Simulation summary

Q: What does PBEsol give for Ag2AlGaTe6Zn2 (No. 1)?
A: The formation enthalpy is -0.29 eV per atom.